First-principles data

- oxygen vacancy (V_O) close to the interface between amorphous HfO2 and amorphous In2O3, 0.6 Å from interface 1 on the amorphous In2O3 side: r²SCAN (remark: one site in one model; shallow levels aren't counted; a lower structure may be missing) lowest-formation-energy charge state across the whole amorphous In2O3 band gap 2 e